1. amorphous SiO2 with 4.1 OH per nm², reaction O-H* + Mo(cht)(CO)3 → O-Mo(CO)3(cht·H)* (Mo(cht)(CO)3 = tricarbonyl(cycloheptatriene)molybdenum) at a full inhibitor layer of bis(dimethylamino)dimethylsilane (bound by SiMe2(NMe2)2 + H* → SiC4H12N* + C2H7N; 2.1 per nm²), less one molecule per cell,, 1.45 nm² cell: r2SCAN+rVV10 (remark: not checked against measurements; a lower path may exist; one patch of a glass that a learned potential made; the reference layer relaxed to a lower form; the slab has a lower form) ΔETS (vs. separated reactants) 0.82 eV, barrier height measured from the adsorbed state 1.63 eV, shift of the transition-state energy by the inhibitor, inhibited less uninhibited surface, each at its best site 0.77 eV